DFT results

B2GP-PLYP-D3(BJ)//ωB97X-D3(BJ) run on gas-phase electron-impact dissociative ionization e + CFClBr₂ → CClBr₂⁺ + F + 2e (remark: this method's mean absolute error is over its lab check's limit) finished: thermochemical threshold energy at 0 K = 12.16 eV
r2SCAN+rVV10 run on β-Si₃N₄(0001) terminated with 6.0 OH and 6.0 NH groups per nm², reaction O-H* + SiMe3(NMe2) → O-SiMe3* + HNMe2 (first ligand exchange), surface supercell of 1.50 nm² finished: length of the new Si-O bond in the product = 1.66 Å
r2SCAN with semicore states run on amorphous mixed oxide of indium, gallium and zinc in the atomic proportions 1:3:2, O atom (bonded to 1 In, 1 Ga and 2 Zn at 1.89 to 2.23 Å), sample 7, generated by quenching, no defect introduced (remark: such values missed their lab check; a learned potential made the glass) finished: quadrupole coupling C_Q of ¹⁷O = 3.02 MHz
r2SCAN + dilute-defect thermodynamics run on TiSi₂ in Cmcm, orthorhombic, Si-rich by 0.2 at.% (remark: this method missed its lab check on diffusion in compounds) finished: effective activation energy at 300 °C of diffusion by the Si vacancy, formation plus migration (along a) = 2.30 eV, effective activation energy at 300 °C of diffusion by the Si interstitial, formation plus migration (along a) = 4.62 eV
RPBE ΔSCF on r2SCAN+rVV10 geometries run on Mo(110) with half a monolayer of O adsorbed at three-fold hollows in a (2×1) pattern, surface Mo atom (bonded to O and 10 Mo, and to Br of the adsorbate; 1.0 Å below the adsorbate-free surface's top heavy atom; one of 3 alike) beside intact adsorbed HfBr4, adsorbed at a surface density of 0.89 × 10¹⁴ per cm² (remark: its lab check passed, but had no case like this; partly dissociated, with a bond stretched by over 18%) finished: core-level Mo 3d5/2 binding energy (from the Fermi level, calibrated to one measured line) = 228.01 eV, core-level Mo 3d5/2 binding-energy shift (relative to the substrate's own line) = 0.12 eV
r2SCAN+rVV10 on rescaled r2SCAN geometries run on Cu in Fm3̄m, cubic, C at a vacancy trap site, C coordinated by 5 Cu, vacancy formation energy included, C referenced to diamond (remark: not checked against measurements) finished: solution energy (without zero-point energy) = 3.70 eV
r2SCAN+rVV10 run on anatase TiO₂ (101) (bulk I41/amd, free-standing slab, 4 cation layers), 2×1 in-plane cell, uptake of 2 H₂O per face per 39 Å² (remark: not checked against measurements) finished: mean cation Bader charge in cation layer 1 (counted from the surface, mean of both faces) = 2.33 e, mean cation Bader charge in cation layer 2 (counted from the surface, mean of both faces) = 2.36 e
scalar-relativistic PBE0 run on two-atom system of uncharged Re and Hg in free space, lowest electronic state found, head-on collision, vs. center-of-mass energy (remark: not checked against measurements; lacks spin-orbit coupling, which matters here) finished: distance of closest approach (at 1 eV) = 2.375 Å, distance of closest approach (at 3 eV) = 2.144 Å, distance of closest approach (at 10 eV) = 1.859 Å, distance of closest approach (at 30 eV) = 1.577 Å, distance of closest approach (at 100 eV) = 1.272 Å
HSE06 on r2SCAN geometries run on amorphous In-Ga-Zn oxide (In:Ga:Zn = 2:3:1), Zn atom (bonded to 4 O; 3.48 Å from the defect) at an O vacancy (charge 0; the missing O was bonded to 1 In and 2 Ga; nearest metals In at 1.4 Å, Ga at 2.0 Å, Ga at 2.5 Å, Zn at 3.5 Å and Ga at 3.5 Å) (remark: such values missed their lab check; a learned potential made the glass) finished: quadrupole coupling C_Q of ⁶⁷Zn = 28.2 MHz
PBE0-D3(BJ) run on gas-phase reaction HfF2(OH)2 → HfF2(OH) + OH finished: Hf-O distance to the leaving ligand in the reactant = 1.900 Å, total Wiberg-Mayer bond order to the leaving ligand = 1.04, relaxed force constant of the bond that breaks = 300 N/m, Bader charge on the leaving ligand in the reactant = -0.66 e, electronic dissociation energy to unrelaxed fragments = 566 kJ/mol
ωB97M-V//ωB97X-D3(BJ) run on gas-phase addition reaction of WO₂Cl₂ with SiH₄ giving W(SiH₃O)(OH)Cl₂ (remark: not checked against measurements; strong spin-orbit coupling is left out) finished: activation enthalpy at 298 K (from separated reactants, singlet path) = 216.2 kJ/mol
LAK on r2SCAN geometries run on amorphous mixed oxide of indium, gallium and zinc in the atomic proportions 3:1:1, O atom (bonded to 2 In, 1 Ga and 1 Zn; 2.73 Å from the defect) at an O vacancy (charge +2; the missing O was bonded to 1 In and 2 Ga; nearest metals Ga at 2.0 Å, In at 2.1 Å, Ga at 2.3 Å, Zn at 2.7 Å and In at 3.4 Å) (remark: such values missed their lab check; a learned potential made the glass) finished: quadrupole coupling C_Q of ¹⁷O = -3.37 MHz
ωB97M(2)//PBE0-D3(BJ) run on gas-phase reaction MoCpMe(CO)3 + NH3 → MoMe(NH2)(CO)3 + CpH (remark: not checked against measurements) finished: reaction enthalpy at 298 K = 234.1 kJ/mol
HISS + transition-state theory with r2SCAN prefactors run on oxygen vacancy in amorphous In–Zn–O (In:Zn = 1:3), structure 3, 153 atoms per cell (remark: a learned potential made the glass; not checked against measurements) finished: activation energy of the defect's diffusivity (charge +2, 100 to 400 °C) = 1.87 eV, log10 of the diffusivity's Arrhenius prefactor in cm²/s (charge +2, 100 to 400 °C) = -1.1
DD-r2SCAN run on baddeleyite-type HfO₂, Fᵢ defect, net magnetization 2 μB (q = +1), 1 μB (q = 0), metastable geometry for q = +1 (remark: the same atoms are lower as another defect; from an extrapolated curve; such values missed their lab check) finished: relaxation energy (charge +1, from the geometry of charge 0) = 1.20 eV, Huang Rhys factor (charge +1, from the geometry of charge 0) = 40
r2SCAN+rVV10 on rescaled rev-vdW-DF2 geometries run on O out-diffusion at the Ru(0001) surface, least strongly bound atom of the O adlayer (5.2 nm⁻², 3 per cell), from its lowest-energy site within 2.15 Å below the surface to its lowest-energy adsorption site, other adatoms remaining on the surface (remark: not checked against measurements) finished: overall barrier (without zero-point energy) = 0.81 eV
HSE06-D3(BJ)//r2SCAN+rVV10 run on a-SiO₂ surface at a coverage of 4.1 Si-CH₃ nm⁻², etch step (*O)3Si(CH3) + H2O(g) → (*O)3Si(OH) + CH4(g) (H2O replacing CH3), Si site, reactant r(Si-O) = 1.62, 1.64, 1.67 Å and r(Si-C) = 1.85 Å, rupture of the 1.85 Å bond, A_cell = 1.45 nm² (remark: not checked against measurements; may include the release of crowding strain; one patch of a glass that a learned potential made; one site of one small amorphous model) finished: reaction energy (from the separated reactants to the separated products) = -1.13 eV, reaction energy (from the separated reactants to the adsorbed products, before desorption) = -1.37 eV, desorption energy of the gaseous product = 0.24 eV
PBE0-D3(BJ)//ωB97X-D3(BJ) run on gas-phase reaction Ru(cyclo[CHCHCHCHN])(EtCp) + Si(OH)(NH2)3 → Ru(OSi(NH2)3)(EtCp) + cyclo[CHCHCHCHNH], second reactant: a molecular model of a silanol on nitride; surface modeled: silicon nitride (remark: not checked against measurements; the new group bends back onto the metal, which a surface may not allow) finished: reaction enthalpy at 298 K = 98.1 kJ/mol
ωB97M-V//ωB97X-D3(BJ) run on gaseous HfCpCl2⁺, cation of: dichloro(cyclopentadienyl)hafnium finished: ground-state spin multiplicity = 1
RPBE//rev-vdW-DF2 run on Al(CH₃)₂Cl₂ + RhCl₂ → Al(CH₃)Cl₂ + Rh(CH₃)Cl₂ reaction with all species adsorbed on Al/Rh-terminated RhAl(110) (remark: a lower path, on which other bonds change too, may exist) finished: activation barrier from the separately adsorbed reactants = 1.23 eV
CCSD(T)//ωB97X-D3(BJ) run on gaseous HfCl2(OH)2, name: dichlorodihydroxohafnium (remark: not checked against measurements) finished: vertical ionization energy = 11.45 eV, adiabatic ionization energy = 10.80 eV, adiabatic electron affinity = 0.22 eV, anion vertical detachment energy = 2.09 eV
r2SCAN+rVV10 run on otherwise adsorbate-free Si(001)-2×1 at −3.0% in-plane strain, reaction Cl* + H* → HCl(g) (recombinative desorption) at the two atoms of one dimer (Si-Cl and Si-H), surface supercell of 2.22 nm² (remark: this method missed its lab check on barriers; no saddle was found) finished: activation barrier = 2.85 eV
HSE06-D3(BJ)//r2SCAN+rVV10 run on amorphous Al₂O₃ surface bearing 7.2 OH groups per nm², reaction Mo(CO)6 → Mo(CO)5* + CO at a full inhibitor layer of HCOOH (bound by HCOOH + OH* → CHO2* + H2O; 4.5 per nm²), supercell area of 1.11 nm² (remark: not checked against measurements; from a constrained structure, not a true saddle; one patch of a glass that a learned potential made; the slab has a lower form) finished: transition-state energy (relative to the separated reactants) = 1.76 eV, activation barrier (from the adsorbed state) = 2.41 eV
ωB97M-V//ωB97X-D3(BJ) run on gas-phase dissociation ZnEt(tBu) → Zn(tBu) + C2H5 (remark: not checked against measurements) finished: bond dissociation energy at 0 K = 2.70 eV